First-principles data

With DFT (PBEsol), we obtain for SrCaRuH6 [F-43m] a conduction-band effective mass of 0.67 mₑ.
With optB88-vdW, we obtain for ordered Sn0.5Si0.5S2 [I-4, no. 82] (remark: doubtful: it relaxed to a cell whose proportions differ from the given one's by over 8%) a conduction-band effective mass of 0.71 mₑ.
With DFT (PBEsol), we obtain for Sr4GeS5 [I4, no. 79] a conduction-band effective mass of 0.44 mₑ.
With r2SCAN meta-GGA, we obtain for RhAsSe [Pca21] a conduction-band effective mass of 0.35 mₑ.
Calculations on Cd3Ba3SbAs2H3 [R3, no. 146] with TM yield a conduction-band effective mass of 0.25 mₑ.
With HLE17, we obtain for barium aluminum tantalate [Fm-3m, no. 225] (remark: doubtful) a conduction-band effective mass of 1.25 mₑ.
Calculations on Li2RbCsBr4 [Amm2, no. 38] with r2SCAN meta-GGA yield a conduction-band effective mass of 0.39 mₑ.
With DFT (PBEsol), we obtain for Mg2AgBO4 [I-42m, no. 121] a conduction-band effective mass of 0.36 mₑ.
Calculations on rubidium tellurate [I-42m, no. 121] with r2SCAN meta-GGA yield a conduction-band effective mass of 0.75 mₑ.
Calculations on ZrSnCl6 [R-3, no. 148] with WC yield a conduction-band effective mass of 0.63 mₑ.
With DFT-LDA, we obtain for GeSn2S6 [R-3, no. 148] a conduction-band effective mass of 0.40 mₑ.
With DFT-LDA, we obtain for ordered Sc0.5In0.5N [R-3m, no. 166] a conduction-band effective mass of 0.70 mₑ.
With rMS-RPBEl, we obtain for LiAgB2S4 [I-4] a conduction-band effective mass of 0.44 mₑ.
With r2SCAN meta-GGA, we obtain for NaGaGeO4 [I-4] a conduction-band effective mass of 0.41 mₑ.
With AM05, we obtain for TiZr3N4O2 [Amm2, no. 38] (remark: doubtful) a conduction-band effective mass of 0.33 mₑ.
With DFT (PBEsol), we obtain for Cs2NaKSe2 [P4mm, no. 99] a conduction-band effective mass of 0.34 mₑ.
Calculations on Ca3BBiO3 [P6_3/mmc, no. 194] with AM05 yield a conduction-band effective mass of 0.20 mₑ.
With DFT (PBEsol), we obtain for BVO4 [I4_1/amd, no. 141] a conduction-band effective mass of 3.53 mₑ.
With r2SCAN meta-GGA, we obtain for RhNaS2 [P-3m1, no. 164] a conduction-band effective mass of 0.40 mₑ.
Calculations on CsNaGe2F6 [Pm] with DFT (PBEsol) yield a conduction-band effective mass of 1.03 mₑ.
With SCAN+rVV10, we obtain for TiLiNO [Pmmn, no. 59] (remark: doubtful: the cell isn't fully relaxed) a conduction-band effective mass of 0.88 mₑ.
With AM05, we obtain for TaLaMg2O6 [R-3, no. 148] (remark: doubtful) a conduction-band effective mass of 1.52 mₑ.
With r2SCAN meta-GGA, we obtain for Rb2NbSeBr3F2 [Fmm2] a conduction-band effective mass of 1.92 mₑ.
Calculations on Al3PAsSb [Cm] with DFT (PBEsol) yield a conduction-band effective mass of 0.32 mₑ.